Calculated properties

With PBEsol, we obtain for a (100) film of YNi₂Sb₂ (thickness: approx. 9 Å, indexing: ordered cell) a density of states within about 0.2 eV of the Fermi level of 0.569 states/eV per atom.
Calculations on Zr₂MoCu in P4/mmm, No. 123 with PBEsol yield a density of states within about 0.2 eV of the Fermi level of 0.871 states/eV per atom and a mean Fermi velocity of 3.670 10⁵ m/s.
Calculations on VPd₅ in Cmmm, No. 65 with PBEsol yield a density of states within about 0.2 eV of the Fermi level of 1.036 states/eV per atom, a spin polarisation near the Fermi level of 25.53 %, a shear modulus (Hill average) of 80.34 GPa, a Young's modulus (Hill average) of 213.7 GPa, a largest spin moment on one atom of 0.567 μB and a Poisson's ratio (Hill average) of 0.330.
With r2SCAN, we obtain for a (10-10) slab of La₃Rh₂AgIn₃ in P-62m, No. 189 (t_film = 13.1 Å) a density of states within about 0.2 eV of the Fermi level of 0.614 states/eV per atom.
Calculations on a (11-20) slab of Hf₄BiAsP₂ in P-6m2, No. 187 (t_film = 5.6 Å) with PBEsol yield a density of states within about 0.2 eV of the Fermi level of 0.414 states/eV per atom.
With vdW-DF2, we obtain for a (110) film of Hf₅RuRh₄ (~9 Å thick) a density of states within about 0.2 eV of the Fermi level of 0.629 states/eV per atom.
With PBEsol, we obtain for a (101) film of Mg₂Y₃Sc (~14 Å thick ({301} of the parent tetragonal lattice), outermost Mg replaced by Ca) a density of states within about 0.2 eV of the Fermi level of 1.644 states/eV per atom.
With MGGAC, we obtain for ScAuZnAl in F-43m, No. 216 a density of states within about 0.2 eV of the Fermi level of 0.270 states/eV per atom and a mean Fermi velocity of 8.868 10⁵ m/s.
Calculations on a (11-20) slab of Hf₃N in R-3c, No. 167 (t_film = 11.0 Å) with MVS yield a density of states within about 0.2 eV of the Fermi level of 0.645 states/eV per atom.
Calculations on a (11-20) slab of BaMgPdAl in R3m, No. 160 (t_film = 4.5 Å) with mBEEF yield a density of states within about 0.2 eV of the Fermi level of 0.986 states/eV per atom.
With r2SCAN+rVV10, we obtain for a (001) slab of WNiSi in Pnma, No. 62 (t_film = 6.9 Å) a density of states within about 0.2 eV of the Fermi level of 0.508 states/eV per atom.
Calculations on the (100) surface of MgPd2Ag6 in C2/m (11.5 Å film) with r2SCAN+rVV10 (remark: doubtful) yield a density of states within about 0.2 eV of the Fermi level of 0.328 states/eV per atom.
With SCAN+rVV10, we obtain for a (001) slab of NbPt₂Pd₆ in C2/m, No. 12 (t_film = 17.7 Å) a density of states within about 0.2 eV of the Fermi level of 0.879 states/eV per atom.
With r2SCAN+SOC, we obtain for the (11-20) surface of Ru3Ir in P-6m2 (8.1 Å film) a density of states within about 0.2 eV of the Fermi level of 1.347 states/eV per atom.
With WC, we obtain for MgIrRhAl in F-43m, No. 216 a density of states within about 0.2 eV of the Fermi level of 0.272 states/eV per atom and a mean Fermi velocity of 9.098 10⁵ m/s.
Calculations on Ti₄MoIr₅ in P4/mmm, No. 123 with HSE06 yield a density of states within about 0.2 eV of the Fermi level of 0.545 states/eV per atom.
Calculations on a (101) slab of NbV₄Mn₅ in P4/mmm, No. 123 (t_film = 11.3 Å) with vdW-DF3-opt2 yield a density of states within about 0.2 eV of the Fermi level of 0.809 states/eV per atom.
With r2SCAN, we obtain for a (110) slab of Ti₃Rh₂Pd in P4/mmm, No. 123 (t_film = 6.1 Å) a density of states within about 0.2 eV of the Fermi level of 1.024 states/eV per atom.
Calculations on a (11-20) slab of CoNiCu₂ in R-3m, No. 166 (t_film = 3.7 Å) with PBEsol yield a density of states within about 0.2 eV of the Fermi level of 0.962 states/eV per atom, a spin polarisation near the Fermi level of -61.39 % and a largest spin moment on one atom of 1.887 μB.
With rev-vdW-DF2, we obtain for a (100) slab of Zr₂Rh₂Au in P4/mbm, No. 127 (t_film = 11.0 Å) (remark: doubtful: the cells may differ in a second way, such as a distortion that only some of them made, so their differences needn't come from the stated change) a density of states within about 0.2 eV of the Fermi level of 0.581 states/eV per atom.
With LDA, we obtain for the (100) surface of Au4In in I4/m (13.2 Å film) a density of states within about 0.2 eV of the Fermi level of 0.276 states/eV per atom.
Calculations on the (100) surface of TiWO3 in C2/m (10.4 Å film) with r2SCAN yield a density of states within about 0.2 eV of the Fermi level of 0.501 states/eV per atom.
With HSE06, we obtain for a (100) slab of Zr₃CoBi in P2₁/m, No. 11 (t_film = 13.5 Å) a density of states within about 0.2 eV of the Fermi level of 0.625 states/eV per atom.
With rev-vdW-DF2, we obtain for a (110) film of WCu₄Al₃ (about 8 Å thick, with iridium in place of the outermost aluminum) a density of states within about 0.2 eV of the Fermi level of 0.561 states/eV per atom.